| Formula | System | Method | Remark | Result |
|---|---|---|---|---|
| Si dangling bond (backed by three Si) near the interface of SiO2 on Si(001) under 1.5% biaxial compression | Si side, 0.9 Å from interface 2, Fermi level at the top of the Si valence band, w.r.t. H2 molecules | HSE06 | one site in one model; not checked against measurements | E_f from the H-passivated site, q = +1 1.32 eV; E_f from the H-passivated site, q = 0 1.10 eV; E_f from the H-passivated site, q = -1 1.90 eV |
| Si dangling bond backed by three Si atoms near the interface of SiO2 on Si0.75Ge0.25(001) under strain to Si | 0.8 Å into the Si0.75Ge0.25 from interface 2, Fermi level at the VBM of Si0.75Ge0.25, against H2 molecules | r2SCAN | one site in one model; not checked against measurements | E_f from the H-passivated site, q = 0 1.04 eV; E_f from the H-passivated site, q = -1 1.48 eV |
| C₃≡Si• centre near the nitrided SiO2/4H-SiC interfaces on the polar faces | 0.7 Å into the 4H-SiC from interface 1, the Si face, (0001), of 4H-SiC against nitrided SiO2, Fermi level at the VBM of 4H-SiC, against H2 molecules | r2SCAN | one site in one model; not checked against measurements | E_f from the H-passivated site, q = +1 0.49 eV; E_f from the H-passivated site, q = 0 1.55 eV; E_f from the H-passivated site, q = -1 3.99 eV |
| dangling bond on an As atom back-bonded to one As, one Ga and one In, near the interface between Al2O3 and In0.5Ga0.5As(001) terminated by As | 1.3 Å into the In0.5Ga0.5As from interface 2, the lower As-terminated (001) face of In0.5Ga0.5As against Al2O3, Fermi level at the VBM of In0.5Ga0.5As, against H2 molecules | r2SCAN | one site in one model; not checked against measurements | E_f from the H-passivated site, q = -1 0.28 eV |
| Si dangling bond (backed by three Si) near the interface of HfO2/nitrided SiO2 on Si(001) | 0.5 Å into the Si from interface 4, the lower (001) face of Si against SiO2, Fermi level at the VBM of Si, against H2 molecules | HISS | one site in one model; not checked against measurements | E_f from the H-passivated site, q = +1 1.03 eV; E_f from the H-passivated site, q = 0 1.12 eV; E_f from the H-passivated site, q = -1 2.37 eV |
| Si0.5Ge0.5(001)/SiO2 interface with Si0.5Ge0.5 pseudomorphically strained to Si | Si dangling bond (backed by two Si and one Ge, a centre of the Pb family) near the interface, 0.9 Å into the Si0.5Ge0.5 from interface 1, Fermi level at the VBM of Si0.5Ge0.5, against H2 molecules | HSE06 | one site in one model; not checked against measurements | E_f from the H-passivated site, q = +1 1.53 eV; E_f from the H-passivated site, q = 0 1.16 eV; E_f from the H-passivated site, q = -1 1.46 eV |
| an N dangling bond (backed by two Ga and one Al) near the interface of Si3N4 on the polar faces of Al0.25Ga0.75N | 1.0 Å into the Al0.25Ga0.75N from interface 2, the N face, (000-1), of Al0.25Ga0.75N against Si3N4, Fermi level at the VBM of Al0.25Ga0.75N, against H2 molecules | HISS | one site in one model; a nearby site is lower; a lower state of another sort isn't counted; not checked against measurements | E_f from the H-passivated site, q = 0 2.08 eV |